DFT results

Crystal & Space group & Functional & Volume [Å³/atom] \\
\hline
Zn4SSe3 & P4/mmm & LDA & 17.3 \\